Within DFT (r2SCAN), barium cobalt phosphide (BaCoP) in P21/c is found to have an unsigned quadrupole coupling constant (QCC) of Co of 59.7 MHz, a highest zero-field quadrupole resonance frequency of the Co nuclei of 12.0 MHz, an EFG Vzz (P) of 3.15 ×10²¹ V/m² and a (Vxx − Vyy)/Vzz at the P site of 0.37.
Within r2SCAN shifted to the HSE06 gap + SOC, Bi2AlS4I in C2/m is found to have a long-wavelength refractive index of 3.08, an ion-clamped dielectric constant of 9.46, a real part of the complex refractive index at 589 nm of 3.66, a static electronic birefringence of 0.377, a birefringence value (Δn) at λ = 589 nm of 0.664 and an optical absorption edge at 1 μm⁻¹ (direct transitions only) of 1.66 eV.
Within r2SCAN+rVV10 shifted to the HSE06 gap, Li2ReCl6 in R-3 is found to have a long-wavelength refractive index of 1.92, an ion-clamped dielectric constant of 3.71, a real part of the complex refractive index at 589 nm of 1.98, a static electronic birefringence of 0.032, a birefringence value (Δn) at λ = 589 nm of 0.039 and an Abbe value of 19.
RbAgH2Cl4 in I222 was studied in r2SCAN+rVV10, where its calculated band gap equals 3.7 eV.
TiTe in I41md was studied in DFT (r2SCAN), where its Ti 3d contribution to N(EF) in states per eV per Ti atom equals 0.29, its Te 5s contribution to N(EF) in states per eV per Te atom equals 0.001 and its Te 5p contribution to N(EF) in states per eV per Te atom equals 0.007.
CoGe4 in P3121 was studied in DFT (r2SCAN), where its EFG Vzz (Co) equals -1.67 ×10²¹ V/m², its (Vxx − Vyy)/Vzz at the Co site equals 0.73, its unsigned quadrupole coupling constant (QCC) of Co equals 16.9 MHz and its highest zero-field quadrupole resonance frequency of the Co nuclei equals 3.43 MHz.
Within DFT (r2SCAN), the Sc-Ir-Ga compound Sc3IrGa5 in Amm2 is found to have a Bader partial charge averaged over Sc sites of 1.50 e, a Bader partial charge averaged over Ir sites of -1.65 e and a Bader partial charge averaged over Ga sites of -0.57 e.
Within DFT (r2SCAN), ZrTi3Sb2P2 in P3m1 is found to have a Zr 4d orbital occupancy per atom of 3.2, a band center ε_4d − EF of occupied Zr states of -2.75 eV, a Ti 3d orbital occupancy per atom of 3.0, a band center ε_3d − EF of occupied Ti states of -2.21 eV, a Sb 5s orbital occupancy per atom of 1.6 and a band center ε_5s − EF of occupied Sb states of -9.68 eV.
hafnium chromium aluminum carbide (Hf2Cr4Al3C3) in C2/c was studied in DFT (r2SCAN), where its magnitude of the spin contribution to the chromium magnetic moment in the presence of SOC equals 1.29 μ_B.
Within DFT (r2SCAN), the Y-Cu-Zn compound YCu8Zn4 in I4/mmm is found to have an absorption cross section per particle volume (C_abs/V) for a small sphere immersed in water, 400 to 700 nm of 21 μm²/μm³ and an absorption cross section per particle volume (C_abs/V) for a small sphere immersed in water, 700 to 1350 nm of 2.4 μm²/μm³.
Within DFT (r2SCAN), Sr6GaSi2 in Immm is found to have a Sr 4d contribution to N(EF) in states per eV per Sr atom of 0.52, a Ga 4s contribution to N(EF) in states per eV per Ga atom of 0.021, a Ga 4p contribution to N(EF) in states per eV per Ga atom of 0.84 and a Si 3p contribution to N(EF) in states per eV per Si atom of 0.69.
Within r2SCAN shifted to the HSE06 gap, lithium hafnium iridium silicide (LiHfIrSi) in F-43m is found to have a direct optical absorption coefficient α at λ = 589 nm of 0.00 per μm and a limiting efficiency of a 0.5-micrometre-thick solar cell based on the direct absorption spectrum of 3.2 %.
Within DFT (r2SCAN), the Fe-Pd-Au compound FePd4Au5 in C2/m is found to have a mean Fe Bader volume of 11.0 Å3, a mean Pd Bader volume of 15.6 Å3 and a mean Au Bader volume of 17.3 Å3.
palladium aluminum silicide (PdAl6Si2) in P-62m was studied in DFT (r2SCAN), where its volume per atom equals 16 A^3/atom.
Within DFT (r2SCAN), the Ni-Cu-Al compound Ni5Cu2Al in I4/mmm is found to have a reflectance at 450 nm of 62 %, a reflectance at 550 nm of 67 %, a reflectance at 633 nm of 68 % and a reflectance at 650 nm of 69 %.
Within r2SCAN+rVV10, C8H9CuN5O3S in P-1 is found to have an EFG Vzz (Cu) of -6.98 ×10²¹ V/m², a (Vxx − Vyy)/Vzz at the Cu site of 0.34, an unsigned quadrupole coupling constant (QCC) of Cu of 37.2 MHz, a highest zero-field quadrupole resonance frequency of the Cu nuclei of 18.9 MHz, an EFG Vzz (S) of 18.5 ×10²¹ V/m² and a (Vxx − Vyy)/Vzz at the S site of 0.15.